At the derived from diffusion Monte Carlo on cohesion (with LDA's fixed nodes) and from the RPA on formation and cohesion (on r²SCAN's orbitals) level, SrCaAl4O8 (P21) shows a RPA underestimate of E_coh of 0.28 eV/atom.
According to derived from diffusion Monte Carlo on cohesion (with LDA's fixed nodes) and from the RPA on formation and cohesion (on r²SCAN's orbitals), berlinite (AlPO₄) (P3₁21) has a RPA underestimate of E_coh of 0.30 eV/atom.
According to derived from diffusion Monte Carlo on cohesion (with LDA's fixed nodes) and from the RPA on formation and cohesion (on r²SCAN's orbitals), antifluorite Na₂S (Fm-3m) has a RPA underestimate of E_coh of 0.10 eV/atom.
According to derived from diffusion Monte Carlo on cohesion (with LDA's fixed nodes) and from the RPA on formation and cohesion (on r²SCAN's orbitals), cubic SrSiO₃ (Pm-3m) has a RPA underestimate of E_coh of 0.24 eV/atom.
According to derived from diffusion Monte Carlo on cohesion (with LDA's fixed nodes) and from the RPA on formation and cohesion (on r²SCAN's orbitals), C3H6ON2 (I41/a) has a RPA underestimate of E_coh of 0.26 eV/atom.
According to derived from diffusion Monte Carlo on cohesion (with LDA's fixed nodes) and from the RPA on formation and cohesion (on r²SCAN's orbitals), chalcopyrite MgSiP₂ has a RPA underestimate of E_coh of 0.11 eV/atom.
According to derived from diffusion Monte Carlo on cohesion (with LDA's fixed nodes) and from the RPA on formation and cohesion (on r²SCAN's orbitals), Na3BeAlSi2O8 (P21212) has a RPA underestimate of E_coh of 0.25 eV/atom.
According to derived from diffusion Monte Carlo on cohesion (with LDA's fixed nodes) and from the RPA on formation and cohesion (on r²SCAN's orbitals), Si2(CN2)N2 (Aea2) has a RPA underestimate of E_coh of 0.29 eV/atom.
According to derived from diffusion Monte Carlo on cohesion (with LDA's fixed nodes) and from the RPA on formation and cohesion (on r²SCAN's orbitals), monoclinic Ba₂Se₃ (C2/m) has a RPA underestimate of E_coh of 0.17 eV/atom.
According to derived from diffusion Monte Carlo on cohesion (with LDA's fixed nodes) and from the RPA on formation and cohesion (on r²SCAN's orbitals), monoclinic As₂TeSe₂ (C2/m) has a RPA underestimate of E_coh of 0.04 eV/atom.
At the derived from diffusion Monte Carlo on cohesion (with LDA's fixed nodes) and from the RPA on formation and cohesion (on r²SCAN's orbitals) level, monoclinic (NH₄)₂(HSO₄)(H₂PO₄) (P2₁) shows a RPA underestimate of E_coh of 0.21 eV/atom.
At the derived from diffusion Monte Carlo on cohesion (with LDA's fixed nodes) and from the RPA on formation and cohesion (on r²SCAN's orbitals) level, trigonal Na₂Mg(SO₄)₂ (P-3) shows a RPA underestimate of E_coh of 0.22 eV/atom.
According to derived from diffusion Monte Carlo on cohesion (with LDA's fixed nodes) and from the RPA on formation and cohesion (on r²SCAN's orbitals), BaSe2S (P21) has a RPA underestimate of E_coh of 0.14 eV/atom.
At the derived from diffusion Monte Carlo on cohesion (with LDA's fixed nodes) and from the RPA on formation and cohesion (on r²SCAN's orbitals) level, C6H4BO2Br (C2/c) shows a RPA underestimate of E_coh of 0.32 eV/atom.
At the derived from diffusion Monte Carlo on cohesion (with LDA's fixed nodes) and from the RPA on formation and cohesion (on r²SCAN's orbitals) level, tetragonal BeAl₂S₄ (I-42m) shows a RPA underestimate of E_coh of 0.19 eV/atom.
According to derived from diffusion Monte Carlo on cohesion (with LDA's fixed nodes) and from the RPA on formation and cohesion (on r²SCAN's orbitals), NaCl-type BaS has a RPA underestimate of E_coh of 0.12 eV/atom.
According to derived from diffusion Monte Carlo on cohesion (with LDA's fixed nodes) and from the RPA on formation and cohesion (on r²SCAN's orbitals), anti-Ruddlesden–Popper Ca4As2O (I4/mmm) has a RPA underestimate of E_coh of 0.22 eV/atom.
According to derived from diffusion Monte Carlo on cohesion (with LDA's fixed nodes) and from the RPA on formation and cohesion (on r²SCAN's orbitals), NH4AlF4 (P42/mbc) has a RPA underestimate of E_coh of 0.19 eV/atom.
At the derived from diffusion Monte Carlo on cohesion (with LDA's fixed nodes) and from the RPA on formation and cohesion (on r²SCAN's orbitals) level, orthorhombic BaSeF (Cmce) shows a RPA underestimate of E_coh of 0.20 eV/atom.
At the derived from diffusion Monte Carlo on cohesion (with LDA's fixed nodes) and from the RPA on formation and cohesion (on r²SCAN's orbitals) level, Be2Si2AsP3 (C2) shows a RPA underestimate of E_coh of 0.11 eV/atom.
According to derived from diffusion Monte Carlo on cohesion (with LDA's fixed nodes) and from the RPA on formation and cohesion (on r²SCAN's orbitals), monoclinic Ba₂SiSe₃S (P2₁/m) has a RPA underestimate of E_coh of 0.19 eV/atom.
At the derived from diffusion Monte Carlo on cohesion (with LDA's fixed nodes) and from the RPA on formation and cohesion (on r²SCAN's orbitals) level, rhombohedral Al4C3 (R-3m) shows a RPA underestimate of E_coh of 0.32 eV/atom.
According to derived from diffusion Monte Carlo on cohesion (with LDA's fixed nodes) and from the RPA on formation and cohesion (on r²SCAN's orbitals), CNS2F5 (P-1) has a RPA underestimate of E_coh of 0.21 eV/atom.
According to derived from diffusion Monte Carlo on cohesion (with LDA's fixed nodes) and from the RPA on formation and cohesion (on r²SCAN's orbitals), tetragonal MgAl₂SiN₄ (I-42m) has a RPA underestimate of E_coh of 0.20 eV/atom.
At the derived from diffusion Monte Carlo on cohesion (with LDA's fixed nodes) and from the RPA on formation and cohesion (on r²SCAN's orbitals) level, tetragonal ordered MgTe₀.₂S₀.₈ (I4/mmm) shows a RPA underestimate of E_coh of 0.17 eV/atom.
According to derived from diffusion Monte Carlo on cohesion (with LDA's fixed nodes) and from the RPA on formation and cohesion (on r²SCAN's orbitals), orthorhombic SrI₂ (Pnma) has a RPA underestimate of E_coh of 0.21 eV/atom.
At the derived from diffusion Monte Carlo on cohesion (with LDA's fixed nodes) and from the RPA on formation and cohesion (on r²SCAN's orbitals) level, tetragonal Sr₃AlO₄F (I4/mcm) shows a RPA underestimate of E_coh of 0.21 eV/atom.
According to derived from diffusion Monte Carlo on cohesion (with LDA's fixed nodes) and from the RPA on formation and cohesion (on r²SCAN's orbitals), NaCl-type BaO has a RPA underestimate of E_coh of 0.10 eV/atom.
At the derived from diffusion Monte Carlo on cohesion (with LDA's fixed nodes) and from the RPA on formation and cohesion (on r²SCAN's orbitals) level, monoclinic LiAlAs₂O₇ (C2) shows a RPA underestimate of E_coh of 0.23 eV/atom.
At the derived from diffusion Monte Carlo on cohesion (with LDA's fixed nodes) and from the RPA on formation and cohesion (on r²SCAN's orbitals) level, rock-salt CaTe (Fm-3m) shows a RPA underestimate of E_coh of 0.28 eV/atom.
At the derived from diffusion Monte Carlo on cohesion (with LDA's fixed nodes) and from the RPA on formation and cohesion (on r²SCAN's orbitals) level, Mg3TeSe2 (Cc) shows a RPA underestimate of E_coh of 0.22 eV/atom.
At the derived from diffusion Monte Carlo on cohesion (with LDA's fixed nodes) and from the RPA on formation and cohesion (on r²SCAN's orbitals) level, CaBeSbH (P3m1) shows a RPA underestimate of E_coh of 0.05 eV/atom.